Calculated properties

[r²SCAN on r²SCAN+rVV10 geometries] clean Cu(111) surface, surface Cu atom (bonded to 9 Cu, and to N of the adsorbate; 0.1 Å above the adsorbate-free surface's top heavy atom; one of 2 alike) beside intact adsorbed ethylenediamine, 1.14 nm⁻² coverage: atoms-in-molecules (AIM) charge on Cu in the ground state = 0.15 e, final-state partial charge on Cu from Bader analysis, including the charge of the core hole = 0.65 e